Computed values

1. BiNa2K (space group Fm-3m): r2SCAN+rVV10 magnetic moment 0.00 μB per atom
2. ordered Mg0.75Zn0.25O (space group Pm-3m): r2SCAN magnetic moment 0.00 μB per atom
3. EuH2 (space group Pnma): r2SCAN magnetic moment 2.33 μB per atom
4. BiPb (space group P-6m2): r2SCAN magnetic moment 0.00 μB per atom
5. cubic perovskite NbSrO3 (space group Pm-3m): r2SCAN magnetic moment 0.00 μB per atom
6. cubic strontium molybdate(IV) (space group Pm-3m): r2SCAN magnetic moment 0.00 μB per atom
7. ordered In0.75Ga0.25P (space group P-43m): r2SCAN magnetic moment 0.00 μB per atom
8. rock-salt EuS (space group Fm-3m): r2SCAN magnetic moment 3.50 μB per atom; vs measured: saturation moment per atom = 3.45 μB
9. RbNbO3 (space group P4mm): r2SCAN magnetic moment 0.00 μB per atom
10. POCl2F (space group C2/m): r2SCAN+rVV10 magnetic moment 0.00 μB per atom
11. LiMnSiO4 (space group P212121): r2SCAN magnetic moment 0.00 μB per atom
12. beta-tin: r2SCAN magnetic moment 0.00 μB per atom